At the DFT (PBEsol) level, Sr2Fe2OS2Cl2 [I4/mmm] (ε_[001] = -2%, uniaxial) shows a lowest optical phonon frequency at Γ (imaginary shown as negative) of -47.48 cm^-1. According to BLYP, TaCo2Al [Fm-3m] has a lowest optical phonon frequency at Γ (imaginary shown as negative) of 170.3 cm^-1. At the PET-OMat-S (machine-learned potential) level, AgInSnTe4 [I-4] shows a lowest optical phonon frequency at Γ (imaginary shown as negative) of 37.22 cm^-1, a κl,avg (300 K) of 1.248 W/(m K), a κL (⊥ c, 300 K) of 1.230 W/(m K), a κph ∥ c at 300 K of 1.285 W/(m K) and a κl,avg (300 K, no isotope scattering) of 1.256 W/(m K). According to DFT (r2SCAN), rock salt strontia [Fm-3m] (ε_[001] = +0.75%, uniaxial) has a lowest optical phonon frequency at Γ (imaginary shown as negative) of 199.4 cm^-1. According to DFT (PBEsol), CaRh2O6 [P-31m] has a lowest optical phonon frequency at Γ (imaginary shown as negative) of 151.1 cm^-1. According to DFT (PBEsol), CaScAu2Ga2 [P-3m1] (at 4 GPa) has a lowest optical phonon frequency at Γ (imaginary shown as negative) of 73.02 cm^-1. At the hybrid DFT (HSE06) level, BaAl2PtAu [I4mm] shows a lowest optical phonon frequency at Γ (imaginary shown as negative) of 74.85 cm^-1. According to PET-MAD-S 1.6 (machine-learned potential), ordered Ta1.5Nb2.5Pt [Amm2] (+3.6% [010]/[100] shear strain) has a lowest optical phonon frequency at Γ (imaginary shown as negative) of 28.50 cm^-1.